Calculated properties

At the harmonic transition-state theory on RPBE//rev-vdW-DF2 level, the bond-breaking step CH3CH2OH* → CH3CH2O* + hydrogen adatom on molybdenum (110) with a preadsorbed C6H6 density of 1.7 nm⁻² (periodic surface cell of 1.75 square nanometres) (remark: the reactant is unbound in this method, so this means little) shows a log10 k_f(200 °C) in s⁻¹ of 12.8, a log10 k_f(300 °C) in s⁻¹ of 12.8 and a log10 k_f(400 °C) in s⁻¹ of 12.9.
According to HSE06 on r²SCAN geometries, 3C-SiC (F-43m) with Mn on 3.12% of the Si sites (1.5×10²¹ cm⁻³) (periodic array of neutral dopants, at the undoped r2SCAN lattice, no spin-orbit coupling) (remark: not checked against measurements; one dopant per cell can't show mixed charge states) has a number of free carriers per dopant atom in the host bands of 0.00.